gaseous InH3(NCMe)⁺, doublet, in loosely held pieces, cation of: (acetonitrile)trihydridoindium by ωB97X-D3(BJ) => Hirshfeld charge of the indium atom 0.68 e, unpaired spin population on indium from Hirshfeld analysis 0.16
B4 zinc(II) oxide, Zn-site Mg next to a Zn vacancy defect, charge -1, spin 1/2, about Cs symmetry, nucleus: Zn with 4 O at 1.92 to 2.01 Å, 2.01 Å from the atom with the most spin by DD-PBE0 on HSE06 geometries => quadrupole coupling constant of ⁶⁷Zn 16.5 MHz, N↑ − N↓ in the atom's Voronoi cell 0.008 electrons
hydroxylated α-Al2O3(0001), with 15.3 bridging OH per nm², after replacing 5.1 OH per nm² by Cl, reaction OH(surface) + HCl(g) → Cl(surface) + H2O(g), 1.37 nm² cell by rev-vdW-DF2//r2SCAN+rVV10 (remark: not checked against measurements; a rebuilt layer, which a real surface needn't reach) => mean ΔE_rxn from zero up to this coverage 0.27 eV, mean energy of reaction for raising the coverage from 0.7 per nm² to this value 0.26 eV
SiMe3(NHSiMe3) adsorbed on 4H-SiC(0001), with one H on each top Si atom, coverage 0.64 per nm², intact by HSE06-D3//r2SCAN+rVV10 (remark: not checked against measurements) => adsorption energy (negative if bound) -0.58 eV
beryllium-doped Hf0.5Zr0.5O2 in the polar Pca2_1 phase, Be on 3.12% of cation sites with compensating V_O on 1.56% of O sites, no applied stress, one SQS realization with cell contents Zr16Hf15BeO63 by r²SCAN (remark: not checked against measurements) => unit-cell parameter a 5.261 Å, lattice constant b 5.049 Å, c lattice parameter 5.096 Å
Sn(NMe2)4 adsorbed on Si(111), with one CH3 on each top Si atom, not dissociated, surface concentration 0.87E14 cm-2 by ωB97M-V//r2SCAN+rVV10 (remark: not checked against measurements) => adsorption energy (negative if bound) -0.61 eV
a-In–Ga–Zn–O with cation ratio In:Ga:Zn = 3:1:2, In atom (bonded to 5 O at 2.06 to 2.22 Å), non-defective cell, melt-quench realization 6 by LAK on r2SCAN geometries (remark: such values missed their lab check, which had only other elements; a learned potential made the glass) => ¹¹⁵In quadrupolar coupling constant C_Q -113 MHz
second intermediate in the aqueous cleavage of the Si-Si bond of Si(OH)2-Si on an edge of a ten-atom cage cut from silicon and capped with H, as on a (100) face (a cluster model of silicon) by HF2⁻, 3 further explicit waters, etchant at 1 mol/L, associative path; at this point: with the bond broken and a new group on the center by ωB97M-V/SMD//B3LYP-D4 => q_IAO(central Si) 1.60 e, IAO charge on the leaving Si -0.39 e, Wiberg bond index (WBI) for the new Si-F bond 0.62
single gas-phase pair of neutral Ne and La atoms, lowest-energy spin-unrestricted solution found by scalar-relativistic r2SCAN (remark: spin-contaminated, so the true ground state's may differ) => net number of unpaired spins at a separation of 2.6 Å 1
reaction in which HF2⁻ cleaves the Ge–N bond of Ge(OH)3-NH2, a model fragment of an oxidised germanium nitride surface, in an aqueous medium, 3 added explicit waters, c(etchant) = 1 mol/L, along the associative path by ωB97M-V/SMD//B3LYP-D4 (remark: this method missed its lab check) => maximum Gibbs energy rise from the reactants or any minimum to a later transition state at 25 °C 27.1 kJ/mol, log₁₀(k_TST/s⁻¹) per bond (25 °C, [etchant] = 1 M) 8.0, log k_2 (Eyring, per bond, k_2 in M⁻¹ s⁻¹, 25 °C, infinite dilution) 8.0
gaseous SbF2Cl⁺, doublet, cation of: chlorodifluoroantimony by ωB97X-D3(BJ) => zero-point energy 0.145 eV
bare (111) face of copper, reaction [C6H5S]* + Ru(tmm)(CO)3 → [C6H5S]Ru(tmm)(CO)2* + CO (Ru(tmm)(CO)3 = tricarbonyl(trimethylenemethane)ruthenium) at a full inhibitor layer of benzenethiol (bound by PhSH → C6H5S* + ½ H2; 5.4 per nm²), less one molecule per cell,, 1.48 nm² supercell, gas pressure 10 Pa by transition-state theory on optB88-vdW//r2SCAN+rVV10 (remark: not checked against measurements; a lower path may exist; from a constrained structure, not a true saddle; with estimated vibrations) => log10 of the first-order rate constant for reaction of the adsorbed species, in s⁻¹, at 250 °C -32.3
SiO2 with an amorphous structure, reaction Si-O + CH3OH → Si-OCH3 + H-O of one molecule with one Si-O bond, single typical site: bond length 1.61 Å, Si under attack with 4 O neighbors, departing O with 2 Si neighbors and a bond angle of 158° by PBE0-D3(BJ) on r2SCAN+rVV10 geometries (remark: the same calculation in r2SCAN+rVV10 missed its lab check on reaction energies; a learned potential made the glass) => energy change on reaction, starting from the free gas and the gas-free glass (negative when favoured) 0.54 eV
gas-phase dissociation MoCp(CO)2(NO) → MoCp(CO)2 + NO by PBE0-D3(BJ)//ωB97X-D3(BJ) (remark: not checked against measurements) => BDE(0 K) 3.45 eV
the aqueous conversion of [WO2(C2HO4)(C2H2O4)(OH)(H2O)] (distorted octahedral, singlet, ligand bound by 2 carboxyl O, protonated at carboxyl O ×3) to [WO2(C2HO4)2(H2O)] (octahedral, singlet, ligand bound by 3 carboxyl O, protonated at carboxyl O ×2), balanced by liquid water; ligand, in any protonation state: oxalate by ωB97M-V/SMD//B3LYP-D4 with no outer waters (remark: not checked against measurements) => standard Gibbs energy change at 25 °C -8.5 kJ/mol
m-zirconium oxide, Zr-site La, charge -1, atom: O with 2 Zr at 1.98 to 2.10 Å and 1 La at 2.27 Å, 2.3 Å from the defect by r2SCAN ΔSCF (remark: such values missed their lab check) => O 1s BE shift referenced to the same crystallographic site in the pristine host -0.49 eV, O 1s core-level binding energy shift relative to the average over O sites in the perfect crystal -0.71 eV, O 1s initial-state CLS vs. the equivalent site in defect-free bulk -0.52 eV, final-state contribution to the O 1s core-level shift relative to the same site in the perfect crystal 0.03 eV